{"compound": "Zn2SnO4 (P4122), with 6.25% of Zn replaced by Zr (1.5 × 10^21 cm^-3)", "system": "periodic supercell, dopant charge state q = 0, site next to 6 O, undoped r2SCAN cell parameters, site point group 2, SOC not included", "method": "HSE06 on r2SCAN geometries", "remark": "not checked against measurements; another form is close in energy, and other methods may prefer it", "Fermi level position above the CBM (pristine host, same electron density, compensating jellium) [eV]": 2.069}
{"compound": "InGaZnO4 (R3m) with Br on 1.56% of the O sites (7.7×10²⁰ cm⁻³)", "system": "crystal with Ga and Zn in separate layers, periodic array of neutral dopants, site beside 1 Ga and 3 Zn, at the undoped r2SCAN lattice, no spin-orbit coupling", "method": "TASK on r2SCAN geometries", "remark": "not checked against measurements", "Fermi level position above the CBM (pristine host, same electron density, compensating jellium) [eV]": 0.925}